Simulation summary

gaseous GeFCl2⁻, singlet, anion of: dichlorofluorogermyl radical; ωB97X-D3(BJ); Ge-F distance: 1.804 Å; Ge-Cl distance (center to ligand): 2.306 Å; Cl-Ge-Cl angle: 97 degrees; Cl-Ge-F angle: 96 degrees